We ran DFT-r2SCAN on Ag3BaP in No. 156 and found that its magnetic moment per atom is 0.00 Bohr magnetons per atom.